{"formula": "RbCsBrI", "sg": "P4/mmm", "case": "Te at the I position (TeI), doped with 12.5% tellurium", "xc": "LDA", "net spin magnetic moment per cell [Bohr magnetons]": 1, "largest single-site spin moment (m_max) [Bohr magnetons]": 0.919}